First-principles data

Within DFT-r2SCAN, RbKO [P-43m] is found to have a static dielectric constant ε_0 of 9.

Within DFT-r2SCAN, CsLuS₂ [P6₃/mmc] is found to have a static dielectric constant ε_0 of 12.

vanadium dioxyfluoride (VO₂F) [P2₁/c] was studied in r2SCAN+rVV10, where its static dielectric constant ε_0 equals 12.

Within DFT-r2SCAN, YCuTe₂ [P3m1] is found to have a static dielectric constant ε_0 of 17.

CsBiO₂ [P2₁/c] was studied in r2SCAN+rVV10, where its static dielectric constant ε_0 equals 20.

SrPb₃S₄ [Pm3̄m] was studied in r2SCAN+rVV10, where its static dielectric constant ε_0 equals 156.

PbHgF4 [I41/amd] was studied in r2SCAN+rVV10, where its static dielectric constant ε_0 equals 16.

LiBF4 [Cmcm] was studied in r2SCAN+rVV10, where its static dielectric constant ε_0 equals 5.